| compound | system | functional | remark | free-surface segregation energy E_seg^FS (solute on the TiN fracture surface, referenced to a substitutional site in bulk NiSi2, negative if bound) [eV] |
|---|---|---|---|---|
| Cl substituting for Ni at the coincidence interface of Si-terminated NiSi2(111) with Ti-terminated TiN(111) | 0.88 nm² of interface per solute atom, surface cell ratio 7:12, relative rotation 10.9°, residual TiN strain -2.8% / -2.8% | r2SCAN meta-GGA | not checked against measurements; an idealized interface, with no sites tried inside the TiN; the conductor would break within itself first | -7.09 |